DFT results

[r2SCAN] DyAl3, (111) film, about 7 Å thick, with Li for the outermost Dy: DOS within ~0.2 eV of E_F = 0.792 states/eV per atom, highest spin magnetic moment among all atomic sites = 4.738 μ_B